Computed values

Formula  Space group  System  Theory  Remark  Result  experimental value
Zn5Te4S  Imm2  -  r2SCAN+rVV10  -  bulk modulus 56 GPa  -
AlCo$_2$Si$_2$  P$\bar{3}$m1, trigonal  Ga in dilute solid solution  DFT (r2SCAN)  -  Ga solution enthalpy 0.30 eV; ΔH$_{sol}$(Ga) at saturation 0.30 eV; lattice volume change per dissolved gallium atom 0.5 Å^3  -
C$_3$Ti$_2$V$_2$  C2/m, monoclinic  (201) surface plane  DFT (r2SCAN)  -  specific surface energy 2.52 J/m^2  -
epsilon-Cu$_3$Sn  Pmmn, orthorhombic  -  DFT-PBEsol  -  ΔE$_f$ -0.01 eV per atom  formation enthalpy = -32.8 kJ/mol, or -0.085 eV/atom (orthorhombic Cu3Ti type)
BaLaO  P4/nmm, tetragonal  (103) surface plane  r2SCAN+rVV10  -  specific surface energy 0.55 J/m^2  -
Cs$_2$S$_4$Zn$_3$  Ibam, orthorhombic  -  DFT (r2SCAN)  -  mass density 4.22 g/cm³; signed distance to the hull of all other phases (positive above) -34 meV per atom; atomization energy per atom 3.12 eV per atom  density = 4.22 g/cm³ (Cs2Mn3S4 type, directly measured density)
Ni$_6$SbSn  Pmm2, orthorhombic  -  DFT (r2SCAN)  -  ΔE$_f$ -0.11 eV per atom  -
ErMnSi  Pnma, orthorhombic  -  DFT (r2SCAN)  -  bulk modulus 89 GPa  -
Bi2Ga4O9  Pbam  -  DD-r2SCANH with spin-orbit coupling  -  smallest vertical gap relative to the band gap E$_g$, both from DD-r2SCANH 0.06 eV  -
Mg31NbC48  Cm  -  DFT (r2SCAN)  -  largest atomic magnetic moment 0.36 Bohr magnetons; μ_0M_s 0.00 T; min(E$_{non}$-FM) − E$_{FM}$ -3 meV per magnetic atom  -
N$_6$Sc$_8$Zr  R$\bar{3}$, rhombohedral  -  DFT (LDA)  -  shear elastic modulus 81 GPa; Young's modulus E 205 GPa  -
HfTeSe4  P2/m  -  r2SCAN+D4  -  ΔE$_f$ -0.76 eV per atom  -
BaLa$_2$O$_5$Zn  I4/mcm, tetragonal  -  py-sc-fermi, on r2SCAN's energies with HSE06's band edges  or more  Fermi level position above the valence band edge at 700 K 1.10 eV  -
Hf$_4$N$_3$  C2/m, monoclinic  -  DFT (r2SCAN)  -  bulk modulus 232 GPa  -
Bi7RhBr8  P21/c  (10-2) surface  r2SCAN+rVV10  -  specific surface energy 0.20 J/m^2  -
Bi$_4$InPd$_{15}$  P4/mmm, tetragonal  Cu$_{i}$  DFT (r2SCAN)  -  ΔV on adding one Cu atom 26.3 Å^3; change in total magnetic moment of the cell on adding one Cu atom 0.00 Bohr magnetons  -